{"formula": "LiNiRhCl6", "sg": "R3", "xc": "r2SCAN", "calculated density [g/cm³]": 3.30, "signed distance to the hull of all other phases (positive above) [meV atom⁻¹]": -8, "cohesive energy [eV/atom]": 3.38}
{"formula": "KNiO2", "sg": "I-42d, tetragonal", "xc": "r2SCAN+U", "calculated density [g/cm³]": 3.63, "signed distance to the hull of all other phases (positive above) [meV atom⁻¹]": 52}
{"formula": "MnAsO2(OH)", "sg": "Cc, monoclinic", "xc": "BEEF-vdW", "calculated density [g/cm³]": 3.76}
{"formula": "CuMg4Ni2O8", "sg": "P-1, triclinic", "xc": "r2SCAN+U", "calculated density [g/cm³]": 4.65, "signed distance to the hull of all other phases (positive above) [meV atom⁻¹]": 37}
{"formula": "SrHg2F6", "sg": "Immm", "xc": "r2SCAN+rVV10", "calculated density [g/cm³]": 7.59, "signed distance to the hull of all other phases (positive above) [meV atom⁻¹]": 8, "cohesive energy [eV/atom]": 3.49}
{"formula": "NaIrPtP2", "sg": "P3_121, trigonal", "xc": "PBE", "calculated density [g/cm³]": 8.38, "cohesive energy [eV/atom]": 4.74, "electronic density of states at the Fermi level N(E_F) [per eV per atom]": 0.15}
{"formula": "Bi2MnFeO6", "sg": "Pc, monoclinic", "xc": "r2SCAN+U+rVV10", "calculated density [g/cm³]": 8.36, "signed distance to the hull of all other phases (positive above) [meV atom⁻¹]": 28}
{"formula": "CsBaBr3", "sg": "Pnma, orthorhombic", "case": "nonmagnetic calculation", "xc": "PBE", "calculated density [g/cm³]": 3.91, "cohesive energy [eV/atom]": 3.43, "experimental value": "CsBaBr3 (phase not stated): density 3.8 g/cm³ (single crystal, Eu-doped)"}
{"formula": "YIr", "sg": "P6_3/mmc, hexagonal", "xc": "PBE", "calculated density [g/cm³]": 10.09, "signed distance to the hull of all other phases (positive above) [meV atom⁻¹]": 75, "cohesive energy [eV/atom]": 6.47, "electronic density of states at the Fermi level N(E_F) [per eV per atom]": 1.20}
{"formula": "KMoSe2", "sg": "Fd-3m, cubic", "xc": "PBE", "calculated density [g/cm³]": 4.93, "signed distance to the hull of all other phases (positive above) [meV atom⁻¹]": 301, "cohesive energy [eV/atom]": 3.64}
{"formula": "KCoO2", "sg": "Pna21", "xc": "r2SCAN", "calculated density [g/cm³]": 3.57, "signed distance to the hull of all other phases (positive above) [meV atom⁻¹]": 15, "cohesive energy [eV/atom]": 4.26, "experimental value": "KCoO2 (tetragonal, P4/nmm): density 3.65 g/cm³ (powder, directly measured, not X-ray density)"}
{"formula": "Sr3Pt17Au5", "sg": "R3m", "xc": "r2SCAN", "calculated density [g/cm³]": 16.29, "cohesive energy [eV/atom]": 5.15, "electronic density of states at the Fermi level N(E_F) [per eV per atom]": 0.751}
{"formula": "SrOs2As2", "sg": "I4/mmm", "xc": "r2SCAN+rVV10", "calculated density [g/cm³]": 10.33, "signed distance to the hull of all other phases (positive above) [meV atom⁻¹]": 211, "cohesive energy [eV/atom]": 5.45, "electronic density of states at the Fermi level N(E_F) [per eV per atom]": 0.44}
{"formula": "Zr2SiP6", "sg": "P-62m, hexagonal", "case": "nonmagnetic calculation", "xc": "r2SCAN", "calculated density [g/cm³]": 4.29, "cohesive energy [eV/atom]": 4.56, "electronic density of states at the Fermi level N(E_F) [per eV per atom]": 0.234}
{"formula": "Mn2O3(OH)", "sg": "Pm, monoclinic", "xc": "r2SCAN+U", "calculated density [g/cm³]": 4.62}
{"formula": "Sr5PdCd2", "sg": "Fmmm, orthorhombic", "xc": "r2SCAN", "calculated density [g/cm³]": 4.36, "cohesive energy [eV/atom]": 2.25, "electronic density of states at the Fermi level N(E_F) [per eV per atom]": 0.65}
{"formula": "SrNiH3", "sg": "Pm-3m, cubic", "xc": "r2SCAN", "calculated density [g/cm³]": 5.08, "signed distance to the hull of all other phases (positive above) [meV atom⁻¹]": 27, "cohesive energy [eV/atom]": 3.15, "electronic density of states at the Fermi level N(E_F) [per eV per atom]": 0.18}
{"formula": "CuMnF4", "sg": "C2/m, monoclinic", "xc": "r2SCAN+rVV10", "calculated density [g/cm³]": 4.48, "signed distance to the hull of all other phases (positive above) [meV atom⁻¹]": -17, "cohesive energy [eV/atom]": 4.26}
{"formula": "BaMgPb", "sg": "P4/nmm", "xc": "PBE", "calculated density [g/cm³]": 5.87, "signed distance to the hull of all other phases (positive above) [meV atom⁻¹]": -96, "cohesive energy [eV/atom]": 2.61, "electronic density of states at the Fermi level N(E_F) [per eV per atom]": 0.12}
{"formula": "Li5BeZnGe2", "sg": "P3m1, trigonal", "xc": "r2SCAN", "calculated density [g/cm³]": 3.51, "signed distance to the hull of all other phases (positive above) [meV atom⁻¹]": 43, "cohesive energy [eV/atom]": 2.62, "electronic density of states at the Fermi level N(E_F) [per eV per atom]": 0.13}
{"formula": "KGeF5", "sg": "P6_3/mmc, hexagonal", "xc": "PBE", "calculated density [g/cm³]": 1.53, "signed distance to the hull of all other phases (positive above) [meV atom⁻¹]": 7, "cohesive energy [eV/atom]": 4.08}
{"formula": "Mg4ZnO5", "sg": "I4/m, tetragonal", "xc": "r2SCAN", "calculated density [g/cm³]": 4.30, "signed distance to the hull of all other phases (positive above) [meV atom⁻¹]": 17, "cohesive energy [eV/atom]": 4.94}
{"formula": "Tl5AsS4", "sg": "Cm, monoclinic", "xc": "PBEsol", "calculated density [g/cm³]": 7.16}
{"formula": "Ni2TiS3", "sg": "P6_3/mmc, hexagonal", "xc": "r2SCAN+rVV10", "calculated density [g/cm³]": 5.10, "signed distance to the hull of all other phases (positive above) [meV atom⁻¹]": 66, "cohesive energy [eV/atom]": 4.91, "electronic density of states at the Fermi level N(E_F) [per eV per atom]": 0.49}
{"formula": "Cs2CrO4", "sg": "P2_1/m, monoclinic", "xc": "r2SCAN", "calculated density [g/cm³]": 3.73, "signed distance to the hull of all other phases (positive above) [meV atom⁻¹]": 30, "cohesive energy [eV/atom]": 4.45, "experimental value": "Cs2CrO4 (phase not stated): density 4.237 g/cm³ (orthorhombic)"}
{"formula": "Ce3Ni2B2N3", "sg": "I4/mmm", "xc": "PBE", "calculated density [g/cm³]": 7.69, "signed distance to the hull of all other phases (positive above) [meV atom⁻¹]": -6, "cohesive energy [eV/atom]": 6.20, "electronic density of states at the Fermi level N(E_F) [per eV per atom]": 1.02}
{"formula": "Gd5NiPb3", "sg": "P6_3/mcm, hexagonal", "xc": "r2SCAN", "calculated density [g/cm³]": 9.75, "signed distance to the hull of all other phases (positive above) [meV atom⁻¹]": 25, "cohesive energy [eV/atom]": 4.31, "electronic density of states at the Fermi level N(E_F) [per eV per atom]": 0.44}
{"formula": "ZrCrP", "sg": "I4/mmm", "xc": "r2SCAN", "calculated density [g/cm³]": 6.23, "cohesive energy [eV/atom]": 5.17, "electronic density of states at the Fermi level N(E_F) [per eV per atom]": 0.614}
{"formula": "CaZnPb", "sg": "P3m1, trigonal", "xc": "r2SCAN", "calculated density [g/cm³]": 6.76, "cohesive energy [eV/atom]": 2.56, "electronic density of states at the Fermi level N(E_F) [per eV per atom]": 0.36}
{"formula": "Cs2SrSn4", "sg": "Cmcm", "xc": "PBE", "calculated density [g/cm³]": 3.90, "signed distance to the hull of all other phases (positive above) [meV atom⁻¹]": 103, "cohesive energy [eV/atom]": 2.55}
{"formula": "YNi4Be", "sg": "P6/mmm, hexagonal", "xc": "PBEsol", "calculated density [g/cm³]": 7.39, "electronic density of states at the Fermi level N(E_F) [per eV per atom]": 0.68}
{"formula": "LiInS2", "sg": "Pna21", "xc": "r2SCAN+rVV10", "calculated density [g/cm³]": 3.43, "signed distance to the hull of all other phases (positive above) [meV atom⁻¹]": -47, "cohesive energy [eV/atom]": 3.73, "experimental value": "density 3.52 g/cm³ (single crystal, as-grown, yellowish)"}